Computed values

Au (Fm-3m, No. 225), interstitial F (F_{i}) diffusion, path: the lowest for long-range travel
functional: DFT (PBEsol)
remark: this method missed its lab check
migration barrier at a hydrostatic volume change of -1.5%: 0.361 eV
migration barrier at a hydrostatic volume change of +1.5%: 0.379 eV
migration barrier at +2% biaxial strain in the (111) plane in the most favourable orientation: 0.336 eV
migration barrier at -1% strain under uniaxial stress along [100] in the most favourable orientation: 0.368 eV
migration barrier at +1% strain under uniaxial stress along [100] in the most favourable orientation: 0.369 eV

monoclinic HfO2 (P21/c), Cr migration by the interstitial mechanism, path: the lowest for long-range travel along one line, charge +3
functional: DFT (r2SCAN)
remark: a rival form or path lies close; the supercell may bias an open shell's anisotropy; not checked against measurements
migration barrier at a hydrostatic volume change of -1.5%: 2.750 eV
migration barrier at a hydrostatic volume change of +1.5%: 2.444 eV
migration barrier at -2% biaxial strain in the (001) plane: 2.940 eV
migration barrier at +2% biaxial strain in the (001) plane: 2.222 eV
migration barrier at -1% strain under uniaxial stress along [100]: 2.639 eV
migration barrier at +1% strain under uniaxial stress along [100]: 2.551 eV

wurtzite AlN (P6_3mc, No. 186), interstitial K (K_{i}) diffusion, path: the lowest for long-range travel within one plane, charge +1
functional: DFT (r2SCAN)
remark: depends on the cell's size; a rival form or path lies close; not checked against measurements
migration barrier at a hydrostatic volume change of -1.5%: 1.204 eV
migration barrier at a hydrostatic volume change of +1.5%: 1.033 eV
migration barrier at -2% biaxial strain in the (001) plane: 1.659 eV
migration barrier at +2% biaxial strain in the (001) plane: 0.563 eV
migration barrier at -1% strain under uniaxial stress along [100] in the most favourable orientation: 1.208 eV
migration barrier at +1% strain under uniaxial stress along [100] in the most favourable orientation: 1.015 eV

diamond cubic Si (Fd-3m, No. 227), interstitial Hf (Hf_{i}) diffusion, path: the lowest for long-range travel, charge 0
functional: DFT (r2SCAN)
remark: a change of spin could lower the barrier; this method missed its lab check
migration barrier at a hydrostatic volume change of -1.5%: 2.354 eV
migration barrier at a hydrostatic volume change of +1.5%: 2.157 eV
migration barrier at -2% biaxial strain in the (001) plane in the most favourable orientation: 2.322 eV
migration barrier at +2% biaxial strain in the (001) plane in the most favourable orientation: 2.049 eV
migration barrier at -1% strain under uniaxial stress along [110] in the most favourable orientation: 2.220 eV
migration barrier at +1% strain under uniaxial stress along [110] in the most favourable orientation: 2.147 eV

3C-SiC (F-43m), Cu migration by the interstitial mechanism, path: the lowest for long-range travel, charge +1
functional: DFT (r2SCAN)
remark: not checked against measurements
migration barrier at a hydrostatic volume change of -1.5%: 1.746 eV
migration barrier at a hydrostatic volume change of +1.5%: 1.665 eV
migration barrier at -2% biaxial strain in the (001) plane in the most favourable orientation: 1.770 eV
migration barrier at +2% biaxial strain in the (001) plane in the most favourable orientation: 1.621 eV
migration barrier at -1% strain under uniaxial stress along [110] in the most favourable orientation: 1.688 eV
migration barrier at +1% strain under uniaxial stress along [110] in the most favourable orientation: 1.655 eV

cubic In2O3, interstitial Co (Co_{i}) diffusion, path: the lowest for long-range travel, charge +2
functional: DFT (r2SCAN)
remark: a rival form or path lies close; the supercell may bias an open shell's anisotropy; a doubtful electronic state; not checked against measurements
migration barrier at a hydrostatic volume change of -1.5%: 0.819 eV
migration barrier at a hydrostatic volume change of +1.5%: 0.630 eV
migration barrier at -2% biaxial strain in the (001) plane in the most favourable orientation: 0.826 eV
migration barrier at -1% strain under uniaxial stress along [110] in the most favourable orientation: 0.697 eV
migration barrier at +1% strain under uniaxial stress along [110] in the most favourable orientation: 0.661 eV

α-quartz SiO2, interstitial Zr (Zr_{i}) diffusion, path: the lowest for long-range travel along one line, charge +2
functional: DFT (r2SCAN)
remark: a rival form or path lies close; the supercell may bias an open shell's anisotropy; not checked against measurements
migration barrier at a hydrostatic volume change of -1.5%: 0.448 eV
migration barrier at a hydrostatic volume change of +1.5%: 0.393 eV
migration barrier at +2% biaxial strain in the (001) plane: 0.333 eV
migration barrier at -1% strain under uniaxial stress along [100] in the most favourable orientation: 0.475 eV
migration barrier at +1% strain under uniaxial stress along [100] in the most favourable orientation: 0.399 eV